First-principles data

| compound | symmetry | system | theory | result |
|---|---|---|---|---|
| ordered ZnS0.75Se0.25 | No. 6 | uniaxially strained by -0.75% along [001] | DFT-PBEsol | mean atomic volume 20 Å3/atom |
| Tl3ClBr2 | No. 187 | - | MACE-MPA-0 (machine-learned potential) | single-crystal elastic constant C44 9.15 GPa |
| GePb2C2 | No. 160 | - | DFT (LDA) | enthalpy of formation 1.0 eV/atom |
| ordered In0.5Ga0.5AlO3 | No. 146 | - | RPBE | theoretical Eg (direct) 3.164 eV |